DFT results

Compound, Space group, Functional, Result
rhombohedral ZnMnO₃, R-3, HSE06, highest Mn on-site moment magnitude within atom-centered spheres 2.65 μ_B
orthorhombic AgCrSnS₃, Cmcm, r²SCAN shifted to the HSE06 gap, static refractive index n(0) 3.20; ion-clamped dielectric constant 10.2; real part of the complex refractive index at 589 nm 3.29; static electronic birefringence 0.207; optical birefringence at 589 nm 0.784; direct absorption edge (α = 1 μm⁻¹) 1.38 eV
BaCa2Au4, Immm, r2SCAN, density of states at the Fermi level 0.38 per eV per atom
monoclinic C₄H₁₂Cl₄S₂Zr, Cc, r²SCAN+rVV10, VBM-referenced center of mass of the occupied Cl 3p partial DOS -1.96 eV
triclinic Sr₃CaBi₂O₉, P-1, r2SCAN, elastic tensor component C24 -8.5 GPa; elastic tensor component C25 -2.0 GPa; elastic tensor component C26 -5.0 GPa; elastic tensor component C34 0.1 GPa; elastic tensor component C35 -4.4 GPa; elastic tensor component C36 -4.0 GPa
tetragonal Ni₂PdPt, P4/mmm, r2SCAN, 3d orbital population per Ni atom (occupied states) 8.7; occupied Ni 3d band center relative to the Fermi level -1.99 eV; 4d orbital population per Pd atom (occupied states) 9.3; occupied Pd 4d band center relative to the Fermi level -3.45 eV; 5d orbital population per Pt atom (occupied states) 9.1; occupied Pt 5d band center relative to the Fermi level -3.56 eV
trigonal Ba₃Si₆O₁₂N₂, P-3, r2SCAN, ab-plane hole mass 3.5 m_e; effective mass of holes in the c direction 2.4 m_e
half-Heusler HfRhAs, F-43m, r2SCAN, convex hull distance ΔE_hull 0.0 meV per atom; cohesive energy of the solid 5.96 eV per atom; D_calc 10.72 g cm⁻³; DFT+SOC formation energy -1.071 eV per atom